DFT results

| Compound | Case | Functional | Remark | Work function (10.3 per nm²) [eV] |
|---|---|---|---|---|
| adlayer of atomic Sc on Sc/Si-terminated ScSi(010) (axes c < a < b) | 1.16 nm² cell | rev-vdW-DF2 | the program warned about an electronic state | 3.37 |